DFT results

According to PBE, MnAu (space group Pm-3m, cubic) (-0.5% uniaxial strain along [001]) has a volume of 16.4 Å³ per atom.